At the r2SCAN level, La12Ru2Pt5 in C2/m shows a ⟨V_Bader⟩(La) of 27.8 Å³, a ⟨V_Bader⟩(Ru) of 28.4 Å³ and a ⟨V_Bader⟩(Pt) of 39.1 Å³. According to r2SCAN+rVV10, C₉H₇CrNO₃ in P1̄, triclinic has a ⟨V_Bader⟩(N) of 16.6 Å³, a ⟨V_Bader⟩(H) of 5.3 Å³, a ⟨V_Bader⟩(Cr) of 9.1 Å³, a ⟨V_Bader⟩(C) of 10.3 Å³ and a ⟨V_Bader⟩(O) of 19.1 Å³. At the r2SCAN level, Hf2FeCo in Fm-3m shows a ⟨V_Bader⟩(Hf) of 14.0 Å³, a ⟨V_Bader⟩(Fe) of 17.5 Å³ and a ⟨V_Bader⟩(Co) of 17.2 Å³. At the r2SCAN level, Li₄BaAg₂ in P4₂/mnm, tetragonal shows a ⟨V_Bader⟩(Li) of 4.4 Å³, a ⟨V_Bader⟩(Ba) of 31.2 Å³ and a ⟨V_Bader⟩(Ag) of 57.6 Å³. At the r2SCAN level, Ca₂Ag₄InAl₃ in P4̄m2, tetragonal shows a ⟨V_Bader⟩(Ca) of 15.2 Å³, a ⟨V_Bader⟩(Ag) of 28.8 Å³, a ⟨V_Bader⟩(In) of 24.4 Å³ and a ⟨V_Bader⟩(Al) of 15.1 Å³. At the r2SCAN level, InRh₂Te₃ in P3̄m1, trigonal shows a ⟨V_Bader⟩(In) of 21.9 Å³, a ⟨V_Bader⟩(Rh) of 18.9 Å³ and a ⟨V_Bader⟩(Te) of 28.0 Å³. At the r2SCAN level, Ca₃RhAg in Fmmm, orthorhombic shows a ⟨V_Bader⟩(Ca) of 16.3 Å³, a ⟨V_Bader⟩(Rh) of 38.5 Å³ and a ⟨V_Bader⟩(Ag) of 41.8 Å³. According to r2SCAN+rVV10, H₃PO₃ in Pna2₁, orthorhombic has a ⟨V_Bader⟩(H) of 3.8 Å³, a ⟨V_Bader⟩(P) of 3.8 Å³ and a ⟨V_Bader⟩(O) of 17.9 Å³. At the r2SCAN level, La3Pd4 in R-3 shows a ⟨V_Bader⟩(La) of 21.8 Å³ and a ⟨V_Bader⟩(Pd) of 24.8 Å³. At the r2SCAN level, Co₃NiN in Pm3̄m, cubic shows a ⟨V_Bader⟩(Co) of 10.2 Å³, a ⟨V_Bader⟩(Ni) of 12.5 Å³ and a ⟨V_Bader⟩(N) of 7.7 Å³. According to r2SCAN, SrHg₂In₂ in I4/mmm, tetragonal has a ⟨V_Bader⟩(Sr) of 21.7 Å³, a ⟨V_Bader⟩(Hg) of 31.3 Å³ and a ⟨V_Bader⟩(In) of 26.0 Å³. At the r2SCAN level, Ti5NbCo6 in Immm shows a ⟨V_Bader⟩(Ti) of 9.9 Å³, a ⟨V_Bader⟩(Nb) of 14.8 Å³ and a ⟨V_Bader⟩(Co) of 16.4 Å³. At the r2SCAN level, NbVPd₆ in P4/mmm, tetragonal shows a ⟨V_Bader⟩(Nb) of 12.7 Å³, a ⟨V_Bader⟩(V) of 10.7 Å³ and a ⟨V_Bader⟩(Pd) of 16.2 Å³. According to r2SCAN, Ba2TmCu4O8 in Cmmm has a ⟨V_Bader⟩(Ba) of 22.1 Å³, a ⟨V_Bader⟩(Tm) of 11.8 Å³, a ⟨V_Bader⟩(Cu) of 11.0 Å³ and a ⟨V_Bader⟩(O) of 12.4 Å³. According to r2SCAN, SrCa5Zn6 in Cmmm has a ⟨V_Bader⟩(Sr) of 20.8 Å³, a ⟨V_Bader⟩(Ca) of 15.7 Å³ and a ⟨V_Bader⟩(Zn) of 33.9 Å³. According to r2SCAN, MgCo₂Si in P4/mmm, tetragonal has a ⟨V_Bader⟩(Mg) of 5.2 Å³, a ⟨V_Bader⟩(Co) of 15.7 Å³ and a ⟨V_Bader⟩(Si) of 10.5 Å³.